Within r2SCAN+U+rVV10, VCuK2Cl6 (C2) is found to have an electron effective mass m* of 2.50 m_0.
Within r2SCAN+rVV10, TiNbO5H (Pnma) is found to have an electron effective mass m* of 2.00 m_0.
Within DFT-r2SCAN, SrInAsO (P63mc) is found to have an electron effective mass m* of 0.15 m_0.
MnCuTl2Cl6 (I4/m) was studied in r2SCAN+U, where its electron effective mass m* equals 0.95 m_0.
Within DFT-r2SCAN, Ca3TeO6 (R-3) is found to have an electron effective mass m* of 0.62 m_0.
Within DFT-r2SCAN, MgCdS2 (Pna21) is found to have an electron effective mass m* of 0.26 m_0.
MoCr2O8 (Cm) was studied in r2SCAN+U+rVV10, where its electron effective mass m* equals 4.00 m_0.
Within DFT-r2SCAN, K2Li2ZrS4 (C2/m) is found to have an electron effective mass m* of 0.65 m_0.
Within r2SCAN+rVV10, C15H14F2N2Si (P-1) is found to have an electron effective mass m* of 11.00 m_0.
V3O6(AsO4) (P-4m2) was studied in r2SCAN+rVV10, where its electron effective mass m* equals 6.30 m_0.
Within r2SCAN+rVV10, ZnYCsCl6 (P312) is found to have an electron effective mass m* of 1.00 m_0.
InK3C12O12F18 (P-3) was studied in DFT-r2SCAN, where its electron effective mass m* equals 38.00 m_0.